Simulation summary

Measurements on undoped S3Sb2 (orthorhombic, Pnma) find a band gap of 1.7 eV (300 K). According to HSE06+D3, the As_S defect (2-fold site) in stibnite S3Sb2 in Pnma (1 of 24 replaced) has a theoretical largest energy gap near the Fermi level of 0.887 eV, a theoretical electronic gap between occupied and empty levels of 0.887 eV, a total spin moment per cell of 1 μB and a highest spin magnetic moment among all atomic sites of 0.353 μB. At the AM05 level, a neutral Sn-on-Si antisite in SnGeSi2O8 in P-4 (24-atom cell, from the pure elements) (remark: doubtful: it includes the strain energy of another functional's geometry) shows an energy of formation of 4.8 eV. At the DFT-HSE06 level, the (101) surface of Ba5Sr4Mg in P4/mmm (12.9 Å film) shows a work function φ of 2.4 eV. According to DFT-PBEsol, Pb substituting for Tl (site 2 of 2) in YTl2InBr6 in R3 (1 in 6) has a total spin moment per cell of 1 μB and a highest spin magnetic moment among all atomic sites of 0.273 μB. At the DFT-HSE06 level, the Zn_Ag defect in Ag2F6Pt in R-3 (1 of 8 replaced) shows a theoretical largest energy gap near the Fermi level of 2.558 eV, a theoretical electronic gap between occupied and empty levels of 0.000 eV, a total spin moment per cell of 1 μB and a highest spin magnetic moment among all atomic sites of 0.199 μB. At the PET-OMat-S (machine-learned potential) level, Co3Fe3Ni(110) in I4mm (thickness t = 8.7 Å) shows a surface energy γ of 2.5 J/m^2. According to PET-OMat-S (machine-learned potential), CuPd2Sn4(10-11) in R-3m (thickness t = 3.7 Å) has a surface energy γ of 0.6 J/m^2. At the DFT-r2SCAN level, wolframite-type O4ScTa in P2/c shows a formation energy of -3.5 eV atom⁻¹. At the DFT-HSE06 level, the H_i[0] defect in Na2NiO4Pb in P2/m (periodic cell with 32 atoms) shows a theoretical largest energy gap near the Fermi level of 1.079 eV, a theoretical electronic gap between occupied and empty levels of 0.231 eV, a total spin moment per cell of 9 μB and a highest spin magnetic moment among all atomic sites of 1.744 μB. According to DFT-r2SCAN, AgAu5Sc6 in Cmmm has an average DOS within approximately ±0.4 eV of the Fermi level of 0.710 states/eV per atom. According to BEEF-vdW, MnFe2Co2 in P-1 has a total magnetic moment per atom of 2.2 μ_B/atom. At the WC level, a sheet of Hf2SnS4Se2 in Cm (1 layer) (remark: doubtful) shows an ionization potential (IP) of 6.1 eV. According to r2SCAN+D3(BJ), Sn substituting for Zn in ZnGeO3 in Pnma (1 in 8) has a theoretical largest energy gap near the Fermi level of 1.940 eV and a theoretical electronic gap between occupied and empty levels of 0.544 eV. At the HSE12 level, a 2D form of BrSbTe in P3m1 (layer count 2) shows a theoretical smallest valence-to-conduction band gap at the same k-point of 1.364 eV and a hole effective mass (harmonic mean over directions) of 0.839 m_e. At the PET-MAD-S 1.6 (machine-learned potential) level, the Br_Cl defect in Cl6KLiPd in P312 (1 of 36 replaced) shows an energy of substitution of 0.3 eV. At the DFT-HSE06 level, BaNiPdZn(11-20) in R3m (thickness t = 8.6 Å) (remark: doubtful: it includes the strain energy of another functional's geometry) shows a surface energy γ of 0.8 J/m^2. At the DFT (LDA) level, the V_Zn[0] defect in CaInZn in P31m (supercell size: 27 atoms, reference: pure elements) (remark: doubtful: it includes the strain energy of another functional's geometry) shows an energy of formation of 1.1 eV. At the WC level, GaI5Rb4(100) in I4 (thickness t = 16.9 Å) (remark: doubtful: it includes the strain energy of another functional's geometry) shows a surface energy γ of 0.1 J/m^2. According to rev-vdW-DF2, Hf5Fe2Au in I4/mcm has an average DOS within approximately ±0.4 eV of the Fermi level of 0.875 states/eV per atom. According to DFT-PBEsol, a neutral Mn vacancy (15-fold site) in Mn3FeP2 in Pmc21 (24-atom cell) has an average DOS within approximately ±0.4 eV of the Fermi level of 0.853 states/eV per atom, a spin polarization near EF of -3.17 %, a total spin moment per cell of 2.763 μB and a highest spin magnetic moment among all atomic sites of 2.448 μB. According to HSE12s, Co3Hf2Zr(110) in P4/mmm (thickness t = 6.6 Å) (remark: doubtful: it includes the strain energy of another functional's geometry) has a surface energy γ of 2.3 J/m^2. At the DFT-HSE06 level, Au3LaSr(010) in Cmcm (thickness t = 14.3 Å) (remark: doubtful) shows a work function φ of 2.7 eV. At the PBEsol+DMFT level, the Ti_Mo defect (site 1 of 3) in Mo3S3Se5V in P3m1 (1 of 9 replaced) shows a largest local d moment surviving at long times in the paramagnet of 0.566 μB and a max. d-shell μ_inst of 1.838 μB. At the DFT-PBEsol level, CdO2Zn in P-4m2 shows a theoretical electronic gap between occupied and empty levels of 0.000 eV. At the DFT-HSE06 level, the (11-20) surface of Pd2NiAu in R-3m (8.3 Å film) (remark: doubtful: the cells may be in different spin or electronic states, so their differences needn't come from the stated change) shows a total magnetic moment per atom of 0.4 μ_B/atom. According to optB86b-vdW, a (100) thin film of In5Ti2 (ca. 10 Å thick, outermost indium exchanged for cadmium) has a total magnetic moment per atom of 0.2 μ_B/atom. At the DFT-r2SCAN level, the (10-10) surface of β-Cr2N in P-31m (8.2 Å film) shows a surface energy γ of 2.6 J/m^2. According to r2SCAN+SOC, Zn substituting for Ru in CsCl-type RuSi in Pm-3m (1 in 16) (remark: doubtful: it includes the strain energy of another functional's geometry) has an energy of substitution of 3.4 eV. At the DFT-r2SCAN level, the V_S[0] defect (site 1 of 3) in Ba2S8Sn3 in C2/m (supercell size: 26 atoms, reference: pure elements) shows an energy of formation of 2.0 eV. At the DFT-HSE06 level, Cd substituting for Al (site 1 of 3) in In2Ga3Al3N8 in R3m (16.7% Cd) (remark: doubtful: the moment doesn't fit the electron count, so bands are partly filled on this k-mesh) shows a theoretical largest energy gap near the Fermi level of 1.289 eV, a theoretical electronic gap between occupied and empty levels of 0.000 eV, a total spin moment per cell of 0.750 μB and a highest spin magnetic moment among all atomic sites of 0.592 μB. According to sX-LDA, CdF4Rb2(001) in I4/mmm (thickness t = 13.8 Å) has a theoretical smallest valence-to-conduction band gap at the same k-point of 6.772 eV. According to DFT-r2SCAN, Ga3IrLa(100) in I4mm (thickness t = 4.3 Å) has a surface energy γ of 1.2 J/m^2.